DFT results

cyclo[C(C)CCHCHCHCH] adsorbed on Mo(110) was studied in rev-vdW-DF2, where its closest C(ads)–Mo(surf) contact equals 2.08 Å and its maximum C–C bond distance in the adsorbate equals 1.48 Å.